Calculated properties

crystal; case; method; remark; result
gas-phase reaction Ni(triaz)2 → Ni(triaz) + triaz; triaz: 1,3-diisopropyltriazenido; PBE0-D3(BJ); "not checked against measurements; a ground state's spin is unsure"; "bond dissociation enthalpy, ΔH_298 313.8 kJ mol⁻¹; ΔrS(298 K, 1 bar) 237 J/(mol K)"
gas-phase reaction MnBr2 → MnBr + Br; -; r2SCAN-D4//PBE0-D3(BJ); -; bond dissociation enthalpy, ΔH_298 380.8 kJ mol⁻¹
the gas-phase reaction BCl2(OMe) → BCl(OMe) + Cl; -; CCSD(T)//PBE0-D3(BJ); not checked against measurements; bond dissociation enthalpy, ΔH_298 496.3 kJ mol⁻¹
gas-phase reaction IrCp(CO)(OH2) → IrCp(CO) + H2O; -; CCSD(T)//PBE0-D3(BJ); "not checked against measurements; a ground state's spin is unsure"; bond dissociation enthalpy, ΔH_298 85.8 kJ mol⁻¹
the gas-phase reaction SnH3Br → SnH2Br + H; -; CCSD(T)//PBE0-D3(BJ); -; bond dissociation enthalpy, ΔH_298 311.9 kJ mol⁻¹
gas-phase reaction ZrMe(NMe2)3 → ZrMe(NMe2)2 + NMe2; -; ωB97M(2)//PBE0-D3(BJ); not checked against measurements; bond dissociation enthalpy, ΔH_298 384.5 kJ mol⁻¹
gas-phase reaction B(NMe2) → B + NMe2; -; PBE0-D3(BJ); not checked against measurements; "bond dissociation enthalpy, ΔH_298 498.8 kJ mol⁻¹; ΔrS(298 K, 1 bar) 144 J/(mol K)"
gas-phase reaction ZnMePh → ZnMe + Ph; -; ωB97M-V//PBE0-D3(BJ); not checked against measurements; "bond dissociation enthalpy, ΔH_298 347.4 kJ mol⁻¹; Gibbs free energy of reaction at 298 K and 1 bar 298 kJ mol⁻¹; Gibbs free energy of reaction at 500 K and 1 bar 262 kJ mol⁻¹; Gibbs free energy of reaction at 700 K and 1 bar 226 kJ mol⁻¹"
gas-phase reaction SiH3(NH2) → SiH2(NH2) + H; -; ωB97M-V//PBE0-D3(BJ); -; "bond dissociation enthalpy, ΔH_298 381.2 kJ mol⁻¹; Gibbs free energy of reaction at 298 K and 1 bar 347 kJ mol⁻¹; Gibbs free energy of reaction at 500 K and 1 bar 323 kJ mol⁻¹; Gibbs free energy of reaction at 700 K and 1 bar 298 kJ mol⁻¹"
the gas-phase reaction Ni(dmamp)2 → Ni(dmamp) + dmamp; dmamp: 1-dimethylamino-2-methyl-2-propoxo; r2SCAN-D4//PBE0-D3(BJ); "not checked against measurements; a ground state's spin is unsure; the program warned about an electronic state"; bond dissociation enthalpy, ΔH_298 433.5 kJ mol⁻¹
the gas-phase reaction GaMe2(SMe) → GaMe2 + SMe; -; ωB97M(2)//PBE0-D3(BJ); not checked against measurements; bond dissociation enthalpy, ΔH_298 352.2 kJ mol⁻¹
gas-phase reaction Ru(EtCp)Me(CO)2 → Ru(EtCp)(CO)2 + Me; -; ωB97M-V//PBE0-D3(BJ); not checked against measurements; "bond dissociation enthalpy, ΔH_298 233.2 kJ mol⁻¹; Gibbs free energy of reaction at 298 K and 1 bar 183 kJ mol⁻¹; Gibbs free energy of reaction at 500 K and 1 bar 149 kJ mol⁻¹; Gibbs free energy of reaction at 700 K and 1 bar 115 kJ mol⁻¹"
the gas-phase reaction HfEt2 → HfEt + Et; -; ωB97M-V//PBE0-D3(BJ); not checked against measurements; "bond dissociation enthalpy, ΔH_298 272.2 kJ mol⁻¹; Gibbs free energy of reaction at 298 K and 1 bar 221 kJ mol⁻¹; Gibbs free energy of reaction at 500 K and 1 bar 185 kJ mol⁻¹; Gibbs free energy of reaction at 700 K and 1 bar 149 kJ mol⁻¹"
gas-phase reaction WCl5(NCO) → WCl5 + NCO; -; ωB97M-V//PBE0-D3(BJ) in PySCF; "not checked against measurements; spin-orbit coupling is treated only roughly"; bond dissociation enthalpy, ΔH_298 221.1 kJ mol⁻¹
gas-phase reaction InH2(vinyl) → InH2 + vinyl; -; PBE0-D3(BJ); not checked against measurements; "bond dissociation enthalpy, ΔH_298 292.2 kJ mol⁻¹; ΔrS(298 K, 1 bar) 158 J/(mol K)"
gas-phase reaction Zr(NH2)(NMe2)3 → Zr(NH2)(NMe2)2 + NMe2; -; PBE0-D3(BJ); not checked against measurements; "bond dissociation enthalpy, ΔH_298 345.4 kJ mol⁻¹; ΔrS(298 K, 1 bar) 175 J/(mol K)"
gas-phase reaction Fe(acac)3 → Fe(acac)2 + acac; acac: acetylacetonato; ωB97M(2)//PBE0-D3(BJ); "not checked against measurements; a ground state's spin is unsure"; bond dissociation enthalpy, ΔH_298 206.5 kJ mol⁻¹
the gas-phase reaction Si(SiH3)F3 → SiF3 + SiH3; -; CCSD(T)//PBE0-D3(BJ); -; bond dissociation enthalpy, ΔH_298 345.3 kJ mol⁻¹
gas-phase reaction BiBr2 → BiBr + Br; -; ωB97M-V//PBE0-D3(BJ); "not checked against measurements; spin-orbit coupling is treated only roughly"; "bond dissociation enthalpy, ΔH_298 201.6 kJ mol⁻¹; Gibbs free energy of reaction at 298 K and 1 bar 171 kJ mol⁻¹; Gibbs free energy of reaction at 500 K and 1 bar 150 kJ mol⁻¹; Gibbs free energy of reaction at 700 K and 1 bar 128 kJ mol⁻¹"
gas-phase reaction ReCp(CO)2(NMe3) → ReCp(CO)(NMe3) + CO; -; ωB97M-V//PBE0-D3(BJ); not checked against measurements; "bond dissociation enthalpy, ΔH_298 263.0 kJ mol⁻¹; Gibbs free energy of reaction at 298 K and 1 bar 211 kJ mol⁻¹; Gibbs free energy of reaction at 500 K and 1 bar 175 kJ mol⁻¹; Gibbs free energy of reaction at 700 K and 1 bar 140 kJ mol⁻¹"
the gas-phase reaction Cr(CO)5(PH3) → Cr(CO)5 + PH3; -; ωB97M-V//PBE0-D3(BJ); this method missed its lab check; "bond dissociation enthalpy, ΔH_298 138.7 kJ mol⁻¹; Gibbs free energy of reaction at 298 K and 1 bar 92 kJ mol⁻¹; Gibbs free energy of reaction at 500 K and 1 bar 58 kJ mol⁻¹; Gibbs free energy of reaction at 700 K and 1 bar 25 kJ mol⁻¹"
gas-phase reaction WCl3(OiPr)3 → WCl2(OiPr)3 + Cl; -; ωB97M-V//PBE0-D3(BJ); the functionals disagree widely; "bond dissociation enthalpy, ΔH_298 279.5 kJ mol⁻¹; Gibbs free energy of reaction at 298 K and 1 bar 234 kJ mol⁻¹; Gibbs free energy of reaction at 500 K and 1 bar 204 kJ mol⁻¹; Gibbs free energy of reaction at 700 K and 1 bar 173 kJ mol⁻¹"
gas-phase reaction Rh(OAc)3 → Rh(OAc)2 + OAc; -; ωB97M-V//PBE0-D3(BJ); not checked against measurements; "bond dissociation enthalpy, ΔH_298 297.1 kJ mol⁻¹; Gibbs free energy of reaction at 298 K and 1 bar 237 kJ mol⁻¹; Gibbs free energy of reaction at 500 K and 1 bar 196 kJ mol⁻¹; Gibbs free energy of reaction at 700 K and 1 bar 155 kJ mol⁻¹"
the gas-phase reaction InMe3(NHMe2) → InMe3 + HNMe2; -; ωB97M(2)//PBE0-D3(BJ); this method missed its lab check; bond dissociation enthalpy, ΔH_298 80.4 kJ mol⁻¹
gas-phase reaction InMe2Br → InMeBr + Me; -; r2SCAN-D4//PBE0-D3(BJ); not checked against measurements; bond dissociation enthalpy, ΔH_298 232.2 kJ mol⁻¹
the gas-phase reaction Ir(acac)(cod) → Ir(acac) + cod; acac: acetylacetonato, cod: 1,5-cyclooctadiene; ωB97M(2)//PBE0-D3(BJ); not checked against measurements; bond dissociation enthalpy, ΔH_298 515.3 kJ mol⁻¹
gas-phase reaction AlMe2Ph → AlMe2 + Ph; -; ωB97M-V//PBE0-D3(BJ); not checked against measurements; "bond dissociation enthalpy, ΔH_298 403.2 kJ mol⁻¹; Gibbs free energy of reaction at 298 K and 1 bar 352 kJ mol⁻¹; Gibbs free energy of reaction at 500 K and 1 bar 315 kJ mol⁻¹; Gibbs free energy of reaction at 700 K and 1 bar 279 kJ mol⁻¹"
the gas-phase reaction WBr5 → WBr4 + Br; -; CCSD(T)//PBE0-D3(BJ); spin-orbit coupling is treated only roughly; bond dissociation enthalpy, ΔH_298 193.2 kJ mol⁻¹
gas-phase reaction BeI2 → BeI + I; -; ωB97M(2)//PBE0-D3(BJ); not checked against measurements; bond dissociation enthalpy, ΔH_298 382.2 kJ mol⁻¹
the gas-phase reaction Mo(EtCp)(CO)2(NO) → Mo(EtCp)(CO)(NO) + CO; -; ωB97M(2)//PBE0-D3(BJ); this method missed its lab check; bond dissociation enthalpy, ΔH_298 208.7 kJ mol⁻¹
the gas-phase reaction MoF4(OH) → MoF3(OH) + F; -; ωB97M-V//PBE0-D3(BJ); -; "bond dissociation enthalpy, ΔH_298 414.9 kJ mol⁻¹; Gibbs free energy of reaction at 298 K and 1 bar 369 kJ mol⁻¹; Gibbs free energy of reaction at 500 K and 1 bar 338 kJ mol⁻¹; Gibbs free energy of reaction at 700 K and 1 bar 308 kJ mol⁻¹"
the gas-phase reaction MnCp(vtms)(CO)2 → MnCp(CO)2 + SiMe3(vinyl); vtms: vinyltrimethylsilane; ωB97M(2)//PBE0-D3(BJ); "this method missed its lab check; far from the other functionals; a ground state's spin is unsure"; bond dissociation enthalpy, ΔH_298 241.5 kJ mol⁻¹